First-principles data

compound	symmetry	theory	result
Tl2InGaTe4	I-42m, no. 121	r²SCAN+rVV10	nearest neighbours (Ga–Te) 2.66 Å; nearest neighbours (In–Te) 2.81 Å; nearest neighbours (Tl–Tl) 3.52 Å
Cs2RbK(TeO3)2	P-3m1, no. 164	r²SCAN shifted to the HSE06 gap	onset of direct absorption at 1 per μm 4.81 eV; computed onset above band gap 0.14 eV; onset of direct absorption at 10 per μm 4.87 eV; direct absorption at 589 nm 0.00 per μm; efficiency of an ideal solar cell 0.5 μm thick by direct absorption 0.0 %
GaCmTeO6	P-31c, no. 163	hybrid DFT (HSE06)	computed band gap 4.57 eV
Sc2Cu2Zn3	C2/m, no. 12	DFT (r2SCAN)	mean Bader basin volume (Sc) 11.8 Å³; mean Bader basin volume (Cu) 17.9 Å³; mean Bader basin volume (Zn) 16.9 Å³
Al4Si2O8(OH)F3	Pc	DFT (r2SCAN)	mean electron effective mass 0.46 electron masses
K2NaAsI6	R3	r²SCAN+rVV10	mean Bader basin volume (K) 24.7 Å³; mean Bader basin volume (Na) 9.9 Å³; mean Bader basin volume (As) 18.2 Å³; mean Bader basin volume (I) 52.1 Å³
Ru4Ga3Ge	Pmmm, no. 47	DFT (r2SCAN)	elastic constant (C11) 351 GPa; elastic constant (C12) 164 GPa; elastic constant (C13) 163 GPa; elastic constant (C22) 358 GPa; elastic constant (C23) 156 GPa; elastic constant (C33) 357 GPa
Rb2PaI8	C2/m	r²SCAN+rVV10	volume 51.7 Å³ per atom